1. LuNi3Si2 (space group P6/mmm): DFT-r2SCAN ΔEf -0.73 eV/atom
2. potassium bismuth zirconium oxide (KBiZr2O6) (space group R3): DFT-r2SCAN ΔEf -2.88 eV/atom
3. strontium magnesium antimonide (SrMgSb) (space group I4/mmm): DFT-r2SCAN ΔEf -0.87 eV/atom
4. titanium vanadium silicide (TiVSi) (space group P4/nmm): DFT-PBEsol ΔEf -0.73 eV/atom
5. MoZrCN (space group R3m): DFT (LDA) (remark: doubtful: it includes the strain energy of another functional's geometry) ΔEf -0.95 eV/atom
6. tantalum zirconium carbide (TaZr2C2) (space group P6_3/mmc): DFT-PBEsol ΔEf -0.69 eV/atom
7. MnSe2 (space group Cmmm): DFT-r2SCAN (remark: doubtful: it includes the strain energy of another functional's geometry) ΔEf -0.39 eV/atom; vs lab value: MnSe2 (Pa-3): formation enthalpy -180.5 kJ/mol (298 K)
8. Ba2CN2H2 (space group P-3m1): AM05 ΔEf -0.79 eV/atom